formula & symmetry & case & theory & remark & CBM effective mass [m_0] \\
\hline
monoclinic SnY$_{2}$Te$_{4}$ & Cm & pressure: 0.5 GPa & DFT-r2SCAN & - & 0.37 \\
tetragonal CTe$_{2}$ & P4$_{2}$/mnm & pressure: 2 GPa & LDA+SOC & doubtful: the gap is so narrow that the bands may be inverted & 0.45 \\
AlN & Fm-3m & -3% uniaxial strain along [110] & rSCAN & doubtful & 0.37 \\
monoclinic C$_{4}$H$_{10}$N$_{4}$O$_{2}$ & P2$_{1}$/c & [010]–[001] shear strain: +1.8% & r2SCAN+D3(BJ) & - & 2.58 \\
zinc-blende BeTe & - & +1.2% [110] uniaxial strain & DFT (LDA) & - & 0.35 \\
tetragonal TiCaO$_{3}$ & I4/mcm & - & DFT-HSE06 & doubtful & 0.78 \\
orthorhombic MgB$_{4}$ & Pnma & - & DFT-r2SCAN & - & 0.44 \\
orthorhombic CdMg$_{2}$CaSe$_{4}$ & Fmmm & - & DFT-r2SCAN & - & 0.32 \\
tetragonal K$_{4}$Cd$_{4}$As$_{2}$BiSb & I4mm & - & DFT-HSE06 & - & 0.08 \\
tetragonal In$_{2}$La$_{2}$O$_{4}$I$_{3}$Br & I4mm & - & optB88-vdW & - & 0.35 \\
tetragonal Hg$_{2}$GeSe$_{4}$ & I-42m & - & GLLB-SC & - & 0.12 \\
In2Se3S2 & Cm & - & rev-vdW-DF2 & - & 0.19 \\
rhombohedral CaSrS$_{2}$O$_{8}$ & R-3 & -0.8% [0001] uniaxial strain & MVS & - & 0.50 \\
orpiment (As2S3) & P21/c & - & r2SCAN+D3(BJ) & - & 1.05 \\
tetragonal Sc$_{2}$Sr$_{3}$O$_{6}$ & I4/mmm & - & EV93 & - & 1.46 \\
monoclinic F & C2/m & - & HSE06+D3(BJ) & - & 2.01 \\